Calculated properties

[PBEsol ΔSCF on r2SCAN+rVV10 geometries] amorphous Al₂O₃ bearing 7.2 fluorine atoms per square nanometer, C atom (bonded to 2 F and C; C-F 1.30 Å, C-C 1.33 Å) of intact adsorbed hexafluorobutadiene, coverage = 0.90/nm2 (remark: not checked against measurements; one small patch, and a learned potential made the glass; the surface is metastable, as it has a lower form): ΔBE(C 1s) vs. C bonded to 2 F and C in C₄F₆(g) = 0.68 eV
[harmonic transition-state theory on rev-vdW-DF2] reaction HCl* → Cl* + H* on Si-terminated IrSi(011) (axes b < a < c) precovered with 8.9 Cl per nm², surface cell area 1.57 nm² (remark: this method missed its lab check on clean surfaces' barriers; any barrier to entering the layer is left out): log10 of the probability of reaction per impinging gas molecule at 300 °C, provided the layer does not block it = -2.3